## AuFeO (space group Cm)
r2SCAN meta-GGA results
stiffness matrix element C22: 114 GPa

## TmTe3 (thulium tritelluride) (space group Cmcm)
r²SCAN+rVV10 results
VLT (10 nm film): 56 %

## Zn2Pd2CaSr (space group P-3m1)
r2SCAN meta-GGA results
VLT (10 nm film): 34 %

## Zr4PtGa3 (space group Pmm2)
r2SCAN meta-GGA results
zz component of the Pt electric-field-gradient tensor in its principal axis system: -15.9 ×10²¹ V/m²
EFG asymmetry parameter η at the Pt site: 0.72

## AlAuNi2 (space group P4/mmm)
r2SCAN meta-GGA results
zz component of the Au electric-field-gradient tensor in its principal axis system: 1.52 ×10²¹ V/m²
EFG asymmetry parameter η at the Au site: 0.00

## La2TiVS6 (space group P21/c)
r²SCAN with spin–orbit coupling results
magnetocrystalline anisotropy coefficient: 0.0069 MJ/m³
E_MCA: 0.0091 meV per magnetic atom

## Nb2Ba2O7 (space group Cmc21), F dopant on an O site (F_O), site 4a: 0 0.3 0.21
r²SCAN with HSE06 band edges results
remark: further charges may be stable
(1+/0) level's depth below the conduction band minimum: 0.69 eV

## HgK6F8 (space group R-3)
r2SCAN meta-GGA results
magnitude of the Hg quadrupole coupling constant: 11.0 MHz
highest zero-field quadrupole resonance frequency of the Hg nuclei: 5.49 MHz